| crystal | space group | system | method | remark | result | lab value |
|---|---|---|---|---|---|---|
| TaNbC | P3m1 | Pb_Ta, Pb doping level: 16.7% | LAK | - | DOS within ~0.4 eV of EF 0.280 states/eV per atom | - |
| Ta₂NbN₃ | P6̄ | - | r2SCAN meta-GGA | - | DOS within ~0.4 eV of EF 0.110 states/eV per atom | - |
| hexagonal close-packed Ni | - | - | DFT (PBE) | - | DOS within ~0.4 eV of EF 1.660 states/eV per atom; spin polarization near EF -74.87 %; highest spin magnetic moment among all atomic sites 0.702 μB | Ni (fcc, Fm-3m): ordered moment 0.6 μB (for Ni, 0 K, neutron diffraction) |
| Ag₂ZnSnO₄ | P3̄m1 | - | DFT (PBEsol) | doubtful: the average over energy may be far from the value at the Fermi level itself, and can even change the other way | DOS within ~0.4 eV of EF 0.395 states/eV per atom | - |
| CdI2-type IrTe₂ | - | Nb_Ir, Nb doping level: 16.7% | DFT (PBE) | - | DOS within ~0.4 eV of EF 0.462 states/eV per atom | - |
| RuCuAl4 | P4/mmm | neutral C interstitial, 24-atom cell | LAK | - | DOS within ~0.4 eV of EF 0.301 states/eV per atom | - |
| Ni₄Pt₂Si₃ | Amm2 | - | WC | - | DOS within ~0.4 eV of EF 0.268 states/eV per atom | - |
| Zr₂Pt₃S₃Se₇ | P3m1 | - | vdW-DF | - | DOS within ~0.4 eV of EF 0.135 states/eV per atom | - |
| Au₃AgIn | P3m1 | neutral V_Au (next to 2 Ag, 6 Au and 3 In), 30-atom simulation cell | r²SCAN+rVV10 | doubtful | DOS within ~0.4 eV of EF 0.364 states/eV per atom | - |
| C15 CaIr₂ | - | neutral Bᵢ, 24-atom simulation cell | DFT (PBEsol) | - | DOS within ~0.4 eV of EF 0.739 states/eV per atom | - |
| C15 ZrW₂ | - | - | optB88-vdW | - | DOS within ~0.4 eV of EF 0.508 states/eV per atom | - |
| L21 LuAu₂In | - | neutral V_Lu, 32-atom simulation cell | WC | - | DOS within ~0.4 eV of EF 0.403 states/eV per atom | - |
| NbMoN₂ | P6̄m2 | neutral V_Nb, 36-atom simulation cell | DFT (PBEsol) | - | DOS within ~0.4 eV of EF 0.432 states/eV per atom | - |
| ordered W₀.₅Mo₀.₅N | P3m1 | neutral V_N (site 3 of 4), 32-atom simulation cell | DFT (PBE) | - | DOS within ~0.4 eV of EF 0.373 states/eV per atom | - |
| Si5C | P3m1 | P substituting for C, 1 in 4 | GFN1-xTB (tight binding) | - | DOS within ~0.4 eV of EF 0.141 states/eV per atom | - |
| AlB2-type TiB₂ | P6/mmm | neutral Oᵢ, 24-atom simulation cell | DFT (PBEsol) | - | DOS within ~0.4 eV of EF 0.183 states/eV per atom | - |